With r2SCAN, we obtain for the (111) cubic Ca6Sn2NF surface in Fm-3m a surface energy σ of 0.74 J m⁻². With r²SCAN+rVV10, we obtain for the (13-3) monoclinic In3AsP2 surface in Cc a surface energy σ of 0.79 J m⁻².